Compound  Case  Method  Remark  ΔE$_{seg}$ for the most stable segregation site, bulk Si substitutional reference (negative = attractive) [eV]
Au substituting for Si at the Σ7 (321)[-111] symmetric tilt grain boundary in diamond-cubic Si  charge 0, one solute atom per 1.66 nm²  DFT (r2SCAN)  not checked against measurements  -0.99